CsTlO2 [R-3m] | B3LYP | enthalpy of formation: -0.87 eV/atom
Ca6Tl5F2 [I4/mmm] | r2SCAN+rVV10 | enthalpy of formation: -1.38 eV/atom